{"formula": "tetragonal Sr4CaZn", "sg": "P4/mmm", "case": "-2.4% biaxial strain in the (001) plane", "xc": "r2SCAN meta-GGA", "lattice constant a [Å]": 3.934, "lattice constant c [Å]": 16.75, "density [g/cm³]": 2.920, "mean distance to the nearest neighbour [Å]": 3.645, "shortest distance from Ca to its first shell of neighbours [Å]": 3.934, "longest distance from Ca to its first shell of neighbours [Å]": 4.155}
{"formula": "orthorhombic Cd2PtO4", "sg": "Cmmm", "xc": "WC", "formation energy [eV per atom]": -1.06}